Computed values

At the B3PW91 level, Cd2PbS3 (space group P-3m1) shows a calculated E_gap of 1.7 eV.
According to PET-OMat-S (machine-learned potential), IrCo4Ag3 (space group P3m1, trigonal) has a C44 of 29.57 GPa, a Poisson's ratio (Voigt–Reuss–Hill average) of 0.351, a longitudinal acoustic velocity (polycrystalline average) of 4.391 km s⁻¹, a S-wave velocity of the polycrystalline material of 2.103 km s⁻¹ and an elastic-constant Debye temperature TD of 292.3 K.
According to OFR2, CaFeBi2O6 (space group R3) has a reflectivity at 589 nm of 24.73 %, a refractive index at 589 nm of 2.860, a k (589 nm) of 0.547, a refractive index at 193 nm of 1.661 and a k (193 nm) of 1.936.
At the PET-OMat-S (machine-learned potential) level, Au2ScAsSe4 (space group I-4, tetragonal) shows a V/N of 28 Å³/atom.
At the GGA-PBEsol level, YSc2In2N5 (space group R3m) (+2.25% uniaxial strain along [0001]) shows a reciprocal of the direction-averaged inverse hole effective mass of 0.413 m_0, an energy difference ΔE with respect to the unstrained lattice of 5.834 meV/atom and a uniaxial tensile stress (negative in compression) of 6.959 GPa.
According to r²SCAN, YPdMn (space group Pmma, orthorhombic) (remark: not the ground state; doubtful: a missing or small moment may come from starting with too little spin, or none) has a ΔEf of -0.1 eV atom⁻¹.
At the r²SCAN level, Pt8Sn (space group I4/mmm, tetragonal) ((110) plane strained biaxially by -0.8%) shows a V/N of 16 Å³/atom.
At the GGA-PBEsol level, PbNiBiF (space group P4/nmm, tetragonal) (ε_[001] = +0.75%, uniaxial) shows an energy difference ΔE with respect to the unstrained lattice of 0.102 meV/atom and a uniaxial tensile stress (negative in compression) of 0.125 GPa.